According to r2SCAN+rVV10, a 3-atom Ru nanocluster on NH2- and H-functionalized Si(100)-(2×1) (one of each per dimer, all NH2 along one edge of the row) (most stable isomer identified, with any surface reaction) (remark: may include a change of the surface itself; an atom lies within the surface; it reacts with the surface, and a lower structure may well be missing) has a minimum Ru–Ru distance within the cluster of 2.76 Å, a d_min to surface N of 2.24 Å, a Q_Bader of the cluster of -2.87 e, a net spin magnetisation of the cluster by Hirshfeld partitioning of 0.0 μB and an E_adh, frozen free-cluster reference (positive = bound) of 13.11 eV. According to transition-state theory on HSE06-D3(BJ)//r2SCAN+rVV10, (cyclopentadienyl)tris(dimethylamido)hafnium adsorbed on a full inhibitor layer of butanoic acid (bound by nPrCOOH + OH* → C4H7O2* + H2O; 5.0 per nm²), less one molecule per cell, on a-HfO2 slab with 6.7 surface OH per nm² (1.19 nm² slab cell, gas phase at 10 Pa) (remark: not checked against measurements; one patch of a glass that a learned potential made; with estimated vibrations) has a log10 of the equilibrium site occupancy (fraction of sites) by the intact molecule at 250 °C, neglecting reactions of -6.7. According to r2SCAN, an O monovacancy paired with a H interstitial defect in wurtzite ZnO (P63mc) (M_tot = 0 μ_B at q = +3, M_tot = 1 μ_B at q = +2, metastable state at q = +3) (remark: one charge is never the lowest (negative U); the pair isn't bound at some charges; this method missed its lab check) has a trap level E_t − E_v (3+/2+) of 0.35 eV and a trap depth E_c − E_t (3+/2+) of 0.91 eV. At the r2SCAN+rVV10 level, monoclinic (P21/c) Hf0.5Zr0.5O2 with Sc on 12.5% of the cation sites and Ta on 12.5% of the cation sites (stress-free, one quasi-random Hf12Zr12Sc4Ta4O64 cell) (remark: not checked against measurements) shows an arithmetic mean of the Voigt and Reuss bulk moduli of 177 GPa and a shear modulus (Voigt–Reuss–Hill average) of 97 GPa.